Computed values

tetragonal Al<sub>2</sub>MgSe<sub>4</sub> (space group I-4, No. 82), neutral Al self-interstitial, 35-atom simulation cell; DD-r2SCANH (remark: doubtful); calculated width of the largest electronic gap close to E<sub>F</sub> 1.309 eV
trigonal Mo<sub>5</sub>N<sub>8</sub>V<sub>3</sub> (space group P-3m1, No. 164), O-for-N substitution (next to 3 Mo and 3 V), 1 in every 16 substituted; r2SCAN; mean density of states in a window of roughly ±0.4 eV centred on E<sub>F</sub> 0.449 states/eV per atom